DFT results

In₅N₄P in Cm, monoclinic; DFT-HSE06; density of states N(E) averaged over approximately EF ± 0.4 eV: 0.055 states/eV per atom
InAlPSb in R3m, rhombohedral, V_P[0] (next to 4 Al), 32-atom host supercell; DFT (LDA); calculated E_LUMO − E_HOMO: 0.000 eV